ωB97M-V/C-PCM//B3LYP-D4 with no outer waters and a literature proton hydration energy gives [Pt(OH)3(H2O)3]⁺(aq) = [Pt(OH)4(H2O)2](aq) + H⁺(aq) (remark: the same calculation in ωB97M-V/SMD missed its lab check) a pK_a at 25 °C of -1.6.